DFT results

formula  space group  theory  remark  E_f [eV per atom]
Y6P3TeSe2  C2/m  DFT (PBEsol)  -  -1.8
LiBrF2  P63/mmc  r2SCAN meta-GGA  -  -1.8
BaAg2Se2  I4/mmm, #139  PET-OMAD-S (machine-learned potential)  -  -0.9
ScCu4Ga  Cmmm, #65  HSE06 hybrid DFT  doubtful: it includes the strain energy of another functional's geometry  -0.2
AsGa3N4  R3m, #160  r2SCAN meta-GGA  -  -0.1
Au3VTe4  P-43m, #215  DFT (PBEsol)  doubtful: two programs disagree under PBEsol  -0.1
Ag2CuSn  P4/mmm  r2SCAN+SOC  -  0.1
Mo2SSeTe2  Pm, #6  optB88-vdW  -  -0.5
Sn4CGe3  Amm2, #38  mBEEF  doubtful: it includes the strain energy of another functional's geometry  0.5
In3Al2P4Sb  R3m  PET-MAD-S 1.6 (machine-learned potential)  -  -0.4
Ti4Cu3Hg  I4/mmm, #139  r2SCAN meta-GGA  -  0.0
HgGa4Sb4Te  R3m, #160  PET-OMat-S (machine-learned potential)  -  -0.1